Y2GeAs(001) surface in Cmcm, 7.9 Å film
functional: LDA
work function: 3.6 eV

Y3PtAl3Si2 in P-62m, (10-10) surface, 17.8 Å film
functional: LDA
work function: 3.2 eV

hcp ruthenium(10-11) surface, 8.2 Å film
functional: r2SCAN
work function: 5.0 eV
experiment: Ru (P63/mmc): work function 4.8 eV (polycrystal, preferred literature value)

Ca2PtAu(110) surface in P4/mmm, 7.4 Å film
functional: HSE06
work function: 3.1 eV

NbMoAl6 in C2/m, (010) surface, 7.7 Å film
functional: PBEsol
work function: 4.5 eV

Ni3Ge(100) surface in I4/mmm, 7.2 Å film
functional: HISS
work function: 4.8 eV

Zn2InSb2(11-20) surface in P-3m1, 4.3 Å film
functional: PBEsol
remark: doubtful
work function: 4.6 eV

Y2Sc2CSb2(100) surface in I4/mmm, 11.1 Å film
functional: r2SCAN
work function: 3.3 eV

FeGaGe(010) surface in Fddd, 4.3 Å film
functional: HSE12s
work function: 4.0 eV

Ba2GaSn6(110) surface in Fm-3m, 14.4 Å film
functional: r2SCAN
work function: 3.4 eV

TiAgIn(100) surface in C2/m, 14.3 Å film
functional: BEEF-vdW
remark: doubtful
work function: 4.2 eV

UCuGa(11-20) surface in P6_3/mmc, 9.1 Å film
functional: r2SCAN
work function: 3.9 eV

ScTe3, nanosheet
functional: r²SCAN+SOC
work function: 4.7 eV

Sc2Zn2Al(100) surface in P4/mbm, 6.7 Å film
functional: AM05
work function: 2.6 eV

IrCoGe2(110) surface in Fm-3m, 6.3 Å film
functional: PBEsol
work function: 4.8 eV

Ni3Sb in Pm-3m, (111) surface, 8.5 Å film
functional: LDA
work function: 4.9 eV